Crystal, Symmetry, Theory, Remark, Volume [Å³ per atom]
Au2Pd6Hf, "C2/m, no. 12", DFT-r2SCAN, -, 15.9
PbBa2SbAs, "P2_1/m, no. 11", r²SCAN+rVV10, -, 38.9
Ca2SrSi3O9, "P-1, no. 2", DFT-r2SCAN, -, 12.8
FeIr2Si, "Cmcm, no. 63", DFT-r2SCAN, -, 13.5
Rh2La2H5, "Imma, no. 74", DFT-r2SCAN, -, 11.9
ZrCu2Cs2Se4, "C222, no. 21", r²SCAN+rVV10, -, 28.0
MoTaTe4, "Pm, no. 6", r²SCAN+rVV10, -, 26.1
NpNaCsF6, "P-31c, no. 163", DFT-r2SCAN, -, 22.4
NpSc2CuO8, "C2/m, no. 12", DFT-r2SCAN, "Its Cu is formally divalent, but has no moment here. Opposed spins weren't tried, and may lie lower and have a far wider gap, so this state and its values may be false", 12.2
AuInAs2, P2/m, DFT-r2SCAN, -, 22.4
IrTi3N, "Imma, no. 74", DFT-r2SCAN, -, 13.6
Ru2AmBa3O9, "P6_3/mmc, no. 194", DFT-r2SCAN, -, 14.9
TaVW4, P4/mmm, DFT-r2SCAN, -, 15.7
TiMnSi, P-62m, DFT-r2SCAN, -, 14.3
PtRh2Sc5, "I4/mcm, no. 140", DFT-r2SCAN, -, 19.4
Pu2CdRb3O9, "Cm, no. 8", DFT-r2SCAN, -, 15.7
MnScP, "Pnma, no. 62", DFT-r2SCAN, -, 15.3
PdHf2Si2, "Immm, no. 71", DFT-r2SCAN, -, 16.5
AmLi3O4, "I4/mmm, no. 139", DFT-r2SCAN, -, 10.1
Ga2NaRbBr8, "R-3, no. 148", r²SCAN+rVV10, -, 31.5
WTaSi, "Pnma, no. 62", DFT-r2SCAN, -, 15.4
Pt3Zn2O8, "C2/m, no. 12", DFT-r2SCAN, -, 11.6
Sn2PbBaSe4, "P2/m, no. 10", r²SCAN+rVV10, -, 29.8
NaAmC2O6, "Pmc2_1, no. 26", DFT-r2SCAN, -, 11.5